compound	symmetry	system	method	remark	smallest-magnitude principal component of A(⁸⁹Y) [MHz]	⁸⁹Y principal hyperfine coupling constant (intermediate in magnitude) [MHz]	⁸⁹Y hyperfine A-tensor eigenvalue of largest magnitude [MHz]
cubic Y2O3	-	Ge_Y-O_i complex, charge +2, spin 1/2, on the Y site with 6 O at a mean 2.28 Å, about C1 symmetry, nucleus: Y with 6 O at 2.20 to 2.46 Å, 2.35 Å from the atom with the most spin	HSE	the isotropic part lacks core polarization	4.79	4.80	5.39
monoclinic ZrO2	P21/c	Y on Zr's site next to Y on Zr's site, charge -1, spin 1/2, about C1 symmetry, nucleus: Y with 7 O at 2.18 to 2.32 Å, part of the defect, 2.27 Å from the atom with the most spin	HSE	this charge is never the stable one; the isotropic part lacks core polarization	4.37	4.81	5.23